At the r2SCAN meta-GGA level, W substituting for Ni at the Σ5 (310)[001] symmetric tilt grain boundary in fluorite NiSi2 (substituting on the most open Ni site, one solute atom per 0.92 nm²) (remark: not checked against measurements) shows a segregation energy from a substitutional site in bulk NiSi2 (negative if bound) of -0.29 eV.